1. Ag-doped Σ7 (321)[$\bar{1}$11] symmetric tilt grain boundary of fcc Rh, areal solute density 1.23 atoms/nm²: r²SCAN (remark: this method missed its lab check) segregation energy from its most stable site in bulk Rh (negative if bound) (most stable site) -0.30 eV
2. diffusion of Au along the Rh(111)–α-Al$_{2}$O$_{3}$(0001) coincidence boundary, Al$_{2}$O$_{3}$ being Al-terminated, 3:1 lattice match, 30° rotation, strains of -2.2% and -2.2% in Al$_{2}$O$_{3}$: r²SCAN (remark: this method missed its lab check; an idealized interface; the cell's two interfaces act on each other across the thin layer) segregation energy from its most stable site in bulk Rh (negative if bound) -0.25 eV
3. in-plane Si diffusion at the Rh(111)/TiN(111) coincidence interface (Ti-terminated TiN), 16:13 lattice match, 13.9° rotation, strains of -0.4% and -0.4% in TiN: RPBE (remark: the same calculation in r2SCAN missed its lab check; an idealized interface) segregation energy from its most stable site in bulk Rh (negative if bound) 0.01 eV
4. Pt diffusion along the coincidence-site-lattice interface between Rh(111) and O-terminated α-quartz SiO$_{2}$(0001), 13:4 lattice match, 13.9° rotation, strains of -1.5% and -1.5% in SiO$_{2}$: RPBE (remark: the same calculation in r2SCAN missed its lab check; an idealized interface) segregation energy from its most stable site in bulk Rh (negative if bound) -0.17 eV